Simulation summary

With HSE06+D3, we obtain for Zr3TiSe8 (R-3m) a calculated smallest direct gap of 0.639 eV.
Calculations on Ge at the Hg position in stannite Cu₂HgSnTe₄ (on 1 of 4 sublattice sites) with DFT (PBEsol) (remark: doubtful) yield a substitution energy of 0.79 eV.
With DFT-LDA, we obtain for the (100) surface of BaMg2O3 (Immm) (7.1 Å film) (remark: doubtful: it includes the strain energy of another functional's geometry) a surface energy of 1.40 J/m2.
With HSE06 hybrid DFT, we obtain for ordered Mg₀.₂Zn₀.₈Zr (101) (P4/mmm) (t_film = 9.7 Å) a work function of 3.83 eV.
With r2SCAN+D3(BJ), we obtain for As at the Se position (next to 3 Ta) in TaMoS₃Se (P3m1) (on 1 of 6 sublattice sites) a substitution energy of 1.84 eV.
Calculations on neutral antisite Ga on the Cu sublattice in YCu₄Ga₈ (C2/m) (periodic cell with 26 atoms) with r2SCAN meta-GGA yield a mean outward shift of the defect site's first shell of neighbours of 0.066 Å and a largest shift of a host atom of 0.116 Å.
Experimentally, CaSiO3 (P-1) has a formation enthalpy of -1630 kJ/mol, or -3.379 eV/atom (wollastonite, 298 K, derived from reaction equilibria, phase equilibrium experiments). With HSE06 hybrid DFT, we obtain for breyite (CaSiO₃) (P-1) a formation energy of -3.16 eV/atom.
With HSE06 hybrid DFT, we obtain for FrOsF₆ (11-20) (R-3) (t_film = 12.1 Å) an electron affinity of 4.95 eV.
With DFT (PBEsol), we obtain for a neutral Ti vacancy defect (next to 6 Ag and 8 Ti) in Ti₃Ag₄ (I4/mmm) (periodic cell with 35 atoms) a density of states within about 0.4 eV of the Fermi level of 0.804 states/eV per atom, a spin polarisation near the Fermi level of 6.25 %, a net spin moment of the cell of 4.316 μB and a largest spin moment on one atom of 0.620 μB.
With r2SCAN+D3(BJ), we obtain for Ga₂AlInSe₂S₂ (Cm) a hole mass (harmonic mean over directions) of 0.384 m_e.
Calculations on GaAl₇Sb₇As (Pmm2) with r2SCAN50 yield a calculated band gap of 3.03 eV.
With r2SCAN+rVV10, we obtain for TiCr₃Te₈ (R-3m) a formation energy of -0.46 eV/atom.
With PET-OMat-S (machine-learned potential), we obtain for Zr₆IrTeSe (P-62c) a shear modulus (Hill average) of 45.71 GPa, a Young's modulus (Hill average) of 120.8 GPa, a highest zone-centre vibration of the computed cell of 229.0 cm⁻¹, an energy of mixing from Zr6IrTe2 and Zr6IrSe2 in the P-62m structure of 11.39 meV/atom, a Poisson's ratio (Hill average) of 0.322 and a longitudinal speed of sound in a polycrystal of 4.588 km/s.
With r2SCAN meta-GGA, we obtain for Sn₇GeSi₆C₂ (Pm) a density of states within about 0.4 eV of the Fermi level of 0.104 states/eV per atom and an energy of mixing from Ge4Si3C and Sn4Si3C in the R3m structure of -0.208 meV/atom.
With DFT (PBEsol), we obtain for Ni₂AgSi (110) (P4/mmm) (t_film = 5.8 Å) a work function of 4.65 eV.
Calculations on KNa₂SbCl₆ (R3) with TPSSh yield a calculated widest gap near the Fermi level of 4.434 eV and a calculated gap between filled and empty levels of 4.434 eV.